DFT-PBEsol run on LiBaBi in P63/mmc, (11-20) surface, 12.4 Å film finished: surface energy = 0.67 J/m²
DFT-HSE06 run on V₅Ga₂Si in Fmmm, neutral Si antisite on the Ga site (Si_Ga), 32-atom host supercell, chemical potentials taken from the elemental phases (remark: doubtful: it includes the strain energy of another functional's geometry) finished: defect formation energy = -1.22 eV
r2SCAN+D3(BJ)-ATM run on Pd₂AuAg₂In₂ in C2/m, (100)-oriented surface, film thickness 9.1 Å (remark: doubtful: the cells may differ in a second way, such as a distortion that only some of them made, so their differences needn't come from the stated change) finished: work function = 4.17 eV
DFT-r2SCAN run on RbKAuP in Amm2, Sn at the P position (SnP) (4-fold site), on 1 of 8 sublattice sites finished: net spin moment of the cell = 1 μB, largest spin moment on one atom = 0.166 μB
DFT-r2SCAN run on defect chalcopyrite manganese selenogallate, Ge at the Ga position (GeGa) (site 2 of 2), 25% Ge-doped finished: lattice constant a = 5.677 Å, lattice constant c = 11.06 Å, mean distance from the doped site to its 4 nearest neighbours = 2.534 Å, change in volume per atom = 1.077 %
DFT-HSE06 run on Cs₂CaCd₂S₄ in C2/m, (010)-oriented surface, film thickness 4.2 Å finished: electron affinity = 2.25 eV
DFT-r2SCAN run on TiMo₇N₈ in P6̄m2, C at the N position (CN) (site 4 of 4), 3.12% C-doped finished: density of states within about 0.4 eV of the Fermi level = 0.422 states/eV per atom
AM05 run on indium(I) tetraiodoindate(III) (InI₂) in Pnna, (001)-oriented surface, film thickness 11.0 Å finished: electron affinity = 3.86 eV
r2SCAN+D3(BJ)-ATM run on Sc2O2ClBr in Pmm2, sheet, 1 layer finished: energy of formation = -3.22 eV per atom
rMS-RPBEl run on GaI2 in C2, (100) surface, 20.6 Å film finished: electron affinity = 3.67 eV
r2SCAN+D3(BJ) run on TaW2S5Se in Cm, P substituting for S (site 3 of 3), 5% P finished: lattice constant a = 5.625 Å, lattice constant b = 9.771 Å, lattice constant c = 6.383 Å, mean distance from the doped site to its 3 nearest neighbours = 2.422 Å, change in volume per atom = -0.413 %
BEEF-vdW run on PdNi2B in Cmcm, C substituting for B, 1 in 6 finished: substitution energy = 1.77 eV